[DFT-r2SCAN] monoclinic HfO2, Ti_Hf center, net spin 1 μB at charge -1 and 2 μB at charge -2 (remark: from an extrapolated curve; such values missed their lab check): structural relaxation energy of the q = -2 state from the atomic positions of the q = -1 state = 0.60 eV, S (q = -2, from the q = -1 geometry) = 11